Task: estimate the GGA-PBE result for SnSe$_2$ (110) in I$\bar{4}$2d (13.4 Å film).
Answer: ionization potential 6.11 eV